Calculated properties

An In atom (bonded to 5 O at 2.07 to 2.21 Å) in a-In-Zn-O (cation ratio In:Zn = 5:1) (defect-free, quenched sample 7) was studied in r2SCAN (remark: such values missed their lab check, which had only other elements; a learned potential made the glass), where its quadrupole coupling C_Q of ¹¹⁵In equals 199 MHz and its field-gradient asymmetry η equals 0.65.
Within LAK on r2SCAN geometries, an In atom (bonded to 5 O; to 7 O without the defect; 2.84 Å from the defect) at interstitial H (charge -1; as H on metal; nearest metals In at 1.9 Å, In at 2.1 Å, Ga at 2.3 Å, Ga at 2.6 Å and In at 2.8 Å) in In-Ga-Zn oxide (amorphous, 10:1:1 metal atomic ratio) (remark: such values missed their lab check, which had only other elements; a learned potential made the glass; usually not the lowest form at this charge) is found to have a quadrupole coupling C_Q of ¹¹⁵In of 207 MHz.
An In atom (bonded to 5 O; 3.58 Å from the defect) at an O vacancy with one H 3.1 Å away (charge -1; as H on metal; the missing O was bonded to 3 In; the metals nearest to the vacant site are In at 1.5 Å, In at 2.1 Å, In at 2.4 Å, Zn at 2.4 Å and In at 3.6 Å) in a-In-Zn-O (cation ratio In:Zn = 2:1) was studied in LAK on r2SCAN geometries (remark: such values missed their lab check, which had only other elements; a learned potential made the glass; it may ionize in a larger cell; metals trap two of the electrons, and in HSE06 such forms are almost never as stable as charge +1; includes a lasting rearrangement of the glass), where its quadrupole coupling C_Q of ¹¹⁵In equals 314 MHz.
An In atom (bonded to 6 O; 3.85 Å from the defect) at an O vacancy (charge +2; the missing O was bonded to 2 In and 1 Zn; nearest metals In at 2.3 Å, In at 2.5 Å, Zn at 2.8 Å, Ga at 2.9 Å and Ga at 3.0 Å) in In-Ga-Zn oxide (amorphous, 2:1:3 metal atomic ratio) was studied in LAK on r2SCAN geometries (remark: such values missed their lab check, which had only other elements; a learned potential made the glass), where its quadrupole coupling C_Q of ¹¹⁵In equals -132 MHz.
Within LAK on r2SCAN geometries, an In atom (with a share of the trapped electrons; neighbours O at 2.21, 2.22, 2.24, 2.29 and 2.49 Å; nearest metal In at 2.99 Å; 1.98 Å from the defect) at an O vacancy with one H 2.5 Å away (charge -1; as H on metal; the missing O was bonded to 3 In; the metals nearest to the vacant site are In at 1.7 Å, In at 2.0 Å, In at 2.5 Å, In at 3.3 Å and In at 4.0 Å) in glassy In2O3 (remark: such values missed their lab check, which had only other elements; a learned potential made the glass; it may ionize in a larger cell; metals trap two of the electrons, and in HSE06 such forms are almost never as stable as charge +1) is found to have a quadrupole coupling C_Q of ¹¹⁵In of 202 MHz and a field-gradient asymmetry η of 0.24.
Within r2SCAN, an In atom (bonded to 4 O; to 5 O without the defect; 2.40 Å from the defect) at an O vacancy (charge +2; the missing O was bonded to 2 In and 1 Ga; nearest metals Ga at 1.8 Å, In at 2.4 Å, In at 2.6 Å, Zn at 3.2 Å and In at 3.5 Å) in In-Ga-Zn oxide (amorphous, 5:1:6 metal atomic ratio) (remark: such values missed their lab check, which had only other elements; a learned potential made the glass) is found to have a quadrupole coupling C_Q of ¹¹⁵In of -218 MHz and a field-gradient asymmetry η of 0.50.
An In atom (bonded to 5 O at 2.08 to 2.16 Å) in a-In-Ga-O (cation ratio In:Ga = 2:1) (defect-free, quenched sample 7) was studied in HSE06 on r2SCAN geometries (remark: such values missed their lab check, which had only other elements; a learned potential made the glass), where its quadrupole coupling C_Q of ¹¹⁵In equals 123 MHz.
An In atom (with a share of the trapped electrons; neighbours O at 2.11, 2.16, 2.16 and 2.20 Å; nearest metal Zn at 2.58 Å; 2.67 Å from the defect) at interstitial H (charge -1; as a hydroxyl; nearest metals Ga at 2.5 Å, In at 2.6 Å, In at 2.7 Å, Zn at 2.8 Å and In at 2.8 Å) in In-Ga-Zn oxide (amorphous, 3:1:1 metal atomic ratio) was studied in r2SCAN (remark: such values missed their lab check, which had only other elements; a learned potential made the glass; it may ionize in a larger cell; metals trap two of the electrons, and in HSE06 such forms are almost never as stable as charge +1; the sign means little, as η is near 1), where its quadrupole coupling C_Q of ¹¹⁵In equals 159 MHz and its field-gradient asymmetry η equals 0.90.